DFT results

crystal	symmetry	system	functional	remark	result
B2Mn3	P4/mbm	(101) facet, 5.1 Å thin film	PBEsol+DMFT	-	largest lasting moment of a d shell in the paramagnet 3.216 μB; largest instantaneous moment of a d shell 3.451 μB
Sc6PtSe2	P-62m	(10-10) surface, 19.4 Å film	HSE12s	-	work function 3.31 eV
strontium metasilicate (SrSiO3)	Pm-3m	iridium substituting for silicon, x_Ir = 25%	DD-r²SCANH	doubtful: the run may have ended in a false, metastable or unconverged electronic or spin state	calculated widest gap near the Fermi level 3.518 eV; calculated gap between filled and empty levels 0.000 eV; largest spin moment on one atom 0.551 μB
Pd2RuSc3	P4/mmm	neutral ruthenium monovacancy, 24-atom simulation cell	MS0	-	density of states within about 0.4 eV of the Fermi level 0.528 states/eV per atom